r²SCAN on HSE06 geometries gives F on C's site next to P on C's site in 4H-SiC in P63mc (4H polytype, charge +1, spin 1/2, on the quasi-cubic site of C and the quasi-cubic site of C, about C1 symmetry, nucleus: Si with 4 C at 1.87 to 1.90 Å, 2.98 Å from the atom with the most spin) (remark: the isotropic part lacks core polarization) an isotropic ²⁹Si hyperfine parameter A_iso of -23.1 MHz and an anisotropic HF interaction constant b for ²⁹Si (defined by A∥ = a + 2b) of -1.16 MHz.